{"formula": "dehydrated a-SiO2 (strained, exposed Si sites, 1.4 free OH nm⁻²)", "case": "surface O atom (bonded to 2 Si, and to Hf of the adsorbate; 0.7 Å below the adsorbate-free surface's top heavy atom) beside intact adsorbed Hf(MeCp)2Me(OMe), at a coverage of 0.69/nm²", "xc": "r2SCAN ΔSCF on r2SCAN+rVV10 geometries", "remark": "its lab check passed, but had no case like this; one small patch, and a learned potential made the glass; the surface is metastable, as it has a lower form", "BE(O 1s) relative to E_vac of the surface prior to adsorption (single-line experimental calibration) [eV]": 536.89, "EB(O 1s) − EB(substrate O 1s) [eV]": -1.28, "O 1s XPS shift due to initial-state effects, measured from the substrate's own peak [eV]": -0.44, "final-state term of ΔEB(O 1s) relative to the substrate peak [eV]": -0.84}
{"formula": "Al2O3 (amorphous, bare surface)", "case": "surface O atom (bonded to H and 2 Al; donating an H bond to O; 0.2 Å below the adsorbate-free surface's top heavy atom) beside reacted H2O (split into OH (on Al) and H (on O)), at a coverage of 0.90/nm²", "xc": "HSE06 ΔSCF on r2SCAN+rVV10 geometries", "remark": "one small patch, and a learned potential made the glass; other products may be lower", "BE(O 1s) relative to E_vac of the surface prior to adsorption (single-line experimental calibration) [eV]": 537.75, "EB(O 1s) − EB(substrate O 1s) [eV]": 0.93}
{"formula": "clean m-HfO2(-111)", "case": "O atom (in C5H7O2; bonded to C, and to Hf of the surface; one of 2 alike) of reacted acetylacetone (enol) (split into C5H7O2 (on Hf) and H (on O)), at a coverage of 0.76/nm²", "xc": "r2SCAN ΔSCF on r2SCAN+rVV10 geometries", "remark": "its lab check passed, but had no case like this; other products may be lower", "BE(O 1s) relative to E_vac of the surface prior to adsorption (single-line experimental calibration) [eV]": 536.79, "EB(O 1s) − EB(substrate O 1s) [eV]": 1.31, "O 1s XPS shift due to initial-state effects, measured from the substrate's own peak [eV]": 0.53, "final-state term of ΔEB(O 1s) relative to the substrate peak [eV]": 0.78}